Task: estimate the PBEsol result for a (110)-oriented surface of potassium vanadium chloride (KVCl6) (space group F-43m) (10.2 Å thick).
Answer: computed Eg (direct) 0.881 eV

Task: estimate the HSE12s result for a (10-10)-oriented surface of Cd3S2Se (space group P6_3mc) (3.6 Å thick).
Answer: computed Eg (direct) 2.816 eV

Q: What does optPBE-vdW give for a (11-20)-oriented surface of zinc metasilicate (ZnSiO3) (space group R3m) (9.4 Å thick)?
A: The computed Eg (direct) is 2.980 eV.

Task: estimate the r2SCAN result for CdZn4S3Te2 (space group Imm2).
Answer: computed Eg (direct) 1.251 eV

Task: estimate the LDA result for a (0001)-oriented surface of magnesium nickel oxide (MgNiO3) (space group R-3) (18.0 Å thick) (remark: doubtful: the cell may not be fully relaxed).
Answer: computed Eg (direct) 0.833 eV

Q: What does HSE06 give for a (100)-oriented surface of ordered Si0.5Ge0.25Sn0.25 (space group P2/m) (13.3 Å slab, dangling bonds saturated with H)?
A: The computed Eg (direct) is 0.683 eV.

Q: What does HISS+SOC give for a (110)-oriented surface of Ga3PAs2 (space group C222_1) (5.3 Å thick) (remark: doubtful: the cells may differ in a second way, such as a distortion that only some of them made, so their differences needn't come from the stated change)?
A: The computed Eg (direct) is 2.175 eV.

Task: estimate the HSEsol result for a (10-10)-oriented surface of magnesium zinc fluoride (MgZn2F6) (space group P-31m) (13.3 Å thick).
Answer: computed Eg (direct) 6.782 eV

Q: What does HISS+SOC give for the (0001) surface of Ca3InN3 (space group P63/m) (7.5 Å film)?
A: The computed Eg (direct) is 2.405 eV.

Task: estimate the r2SCAN result for a (010)-oriented surface of scandium(III) telluride (Sc2Te3) (space group C2/c) (18.3 Å thick).
Answer: computed Eg (direct) 0.626 eV

In the lab, LiYF4 (I41/a) shows an optical gap of 10.5 eV (host band transition energy).
Task: estimate the MGGAC result for lithium yttrium fluoride (LiYF4) (space group I4_1/a).
Answer: computed Eg (direct) 9.309 eV

Q: What does HISS+SOC give for a (100)-oriented surface of TlNa2PO4 (space group I-42m) (8.4 Å thick)?
A: The computed Eg (direct) is 3.541 eV.